Simulation summary

compound & case & functional & remark & result \\
\hline
gallium(III) antimonide & B$_{Ga}$ defect, neutral point defects, number density 1·10²⁰ cm⁻³ & PBEsol (partly with r2SCAN force constants) + T-matrix and Boltzmann transport & the same calculation in r2SCAN missed its lab check; the host's gap nearly or wholly closes in this functional & average phonon-defect scattering rate at 0.5 THz 0.052 ns⁻¹; average phonon-defect scattering rate at 1 THz 1.5 ns⁻¹; average phonon-defect scattering rate at 1.5 THz 24 ns⁻¹; average phonon-defect scattering rate at 2 THz 63 ns⁻¹; average phonon-defect scattering rate at 3 THz 7.4 ns⁻¹ \\
wurtzite AlN with Ga on 12.5% of the cation sites and Y on 12.5% of the cation sites & stress-free, one quasi-random Al36Ga6Y6N48 cell, single domain & DFT (PBEsol) & not checked against measurements & C$_{11}$ 307 GPa; C$_{12}$ 133 GPa; C$_{13}$ 117 GPa; C$_{33}$ 283 GPa; C$_{44}$ 88 GPa \\
Ge–O bond cleavage in Ge(OH)$_{2}$F-OSiH$_{3}$ (a cluster model of SiGe oxide) by H$_{3}$PO$_{4}$ in aqueous solution & microsolvated by 3 extra waters, 1 mol/L etchant, associative route & B3LYP-D4/C-PCM & this method missed its lab check & ΔG(lower → upper point) at T = 25 °C using the barrier-determining pair from ωB97M-V 34.0 kJ mol⁻¹ \\
F⁺ elimination from C$_{2}$F$_{5}$CH$_{2}$OH⁺ in vacuum to yield CF$_{3}$CFCH$_{2}$OH & parent molecule: 2,2,3,3,3-pentafluoro-1-propanol & ωB97M-V//ωB97X-D3(BJ) & not checked against measurements & dissociation energy at 0 K 11.68 eV \\
reactant complex of the gas-phase reaction Ru(chd)(CO)2 + SiH(OSiH3)3 → RuH(Si(OSiH3)3)(chd)(CO)2 & singlet; second reactant: a molecular model of a hydride; surface modeled: silica; chd: 1,3-cyclohexadiene & PW6B95-D3(BJ)//ωB97X-D3(BJ) & not checked against measurements & H$_{rel}$ (298 K, separated reactants as zero) -60.7 kJ mol⁻¹ \\
amorphous InGaZnO4 (cooled at 270 K/ps) & Ga atom (bonded to 4 O; 3.94 Å from the defect) at interstitial H (charge -1; as a hydroxyl; nearest metals In at 2.6 Å, In at 2.7 Å, Ga at 2.8 Å, In at 2.8 Å and In at 3.0 Å) & LAK on r2SCAN geometries & such values missed their lab check; a learned potential made the glass; metals trap two of the electrons, and in HSE06 such forms are almost never as stable as charge +1; includes a lasting rearrangement of the glass & ⁷¹Ga NMR quadrupolar coupling parameter C_Q 11.7 MHz \\
surface reaction CH$_{2}$C(CH$_{2}$)NCH_ads → CH$_{2}$C(CH$_{2}$)N_ads + CH_ads on CoSi$_{2}$(111), Si termination & - & RPBE//rev-vdW-DF2 & - & E$_{a}$ from the adsorbed reactant 0.87 eV \\
single ruthenium adatom on the (110) surface of tungsten with half a monolayer of oxygen ordered (2×1) in threefold hollow sites & incl. any reaction with the surface & DFT (PBEsol) & the same calculation in r2SCAN+rVV10 missed its lab check; it reacts with the surface, and a lower structure may well be missing & energy released on adsorbing a free atom from vacuum (positive if exothermic) 6.02 eV \\